Calculated properties

| formula | symmetry | case | method | remark | lowest principal component of the activation elastic dipole tensor, transition state minus the orientation average of the ground state (positive if the crystal expands) [eV] | second-largest eigenvalue of the migration dipole tensor P_sad − ⟨Pgs⟩, ground state averaged over its orientations, positive sign for dilation [eV] | largest eigenvalue of ΔPij = Pij(saddle) − ⟨Pij(ground state)⟩ averaged over orientations (positive for lattice expansion) [eV] |
|---|---|---|---|---|---|---|---|
| hafnon (HfSiO4) | - | Mn_i migration, path: the lowest for long-range travel along one line, charge +3 | r²SCAN | the supercell may bias an open shell's anisotropy; not checked against measurements | -2.8 | 1.3 | 3.5 |
| InP | - | La_i migration, path: the lowest for long-range travel, charge +3 | HSE06 | a rival form or path lies close; the same calculation in r2SCAN missed its lab check | -4.7 | -2.4 | -0.3 |
| ZrSiO4 | I41/amd, tetragonal | Ni_i migration, path: the lowest for long-range travel along one line, charge +2 | HSE06 | the supercell may bias an open shell's anisotropy; not checked against measurements | -1.0 | 3.4 | 6.5 |
| cubic Sc2O3 | Ia-3, cubic | vacancy-assisted diffusion of substitutional Ti on Sc sites, path: the lowest for long-range travel, charge -2 | PBEsol | a rival form or path lies close; not checked against measurements | -4.8 | 6.1 | 16.1 |
| CdTe | - | Cu_i migration, path: the lowest for long-range travel, charge +1 | HSE06 | a rival form or path lies close; not checked against measurements | -2.0 | -1.9 | 0.8 |
| rhombohedral perovskite LaAlO3 | - | In_i migration, path: the lowest for long-range travel within one plane, charge +1 | r²SCAN | rough, as the host's stress is far from linear; depends on the cell's size; a rival form or path lies close; not checked against measurements | -8.4 | -0.3 | 30.8 |
| sinoite (Si2N2O) | - | Cr_i migration, path: the lowest for long-range travel along one line, charge +1 | HSE06 | the supercell may bias an open shell's anisotropy; not checked against measurements | 2.5 | 2.7 | 8.7 |
| Ge | - | O_i migration, path: the lowest for long-range travel, charge 0 | r²SCAN | this method missed its lab check | -8.8 | 0.6 | 5.8 |
| sapphire (Al2O3) | - | Co_i migration, path: the lowest for long-range travel along one line, charge +3 | HSE06 | a change of spin could lower the barrier; the supercell may bias an open shell's anisotropy; not checked against measurements | 7.0 | 10.0 | 10.9 |
| α-CaF2 | - | Be_i migration, path: the lowest for long-range travel, charge +2 | r²SCAN | a rival form or path lies close; not checked against measurements | -3.9 | 0.2 | 3.8 |
| cubic Y2O3 | Ia-3 | K migration by the interstitial mechanism, path: the lowest for long-range travel, charge +1 | HSE06 | not checked against measurements | -3.7 | 5.9 | 12.4 |
| zinc-blende AlAs | F-43m | Hf migration by the vacancy mechanism, path: the lowest for long-range travel, on Al's site, paired with a vacancy of Al, charge -2 | HSE06 | not checked against measurements | -3.5 | 2.6 | 6.2 |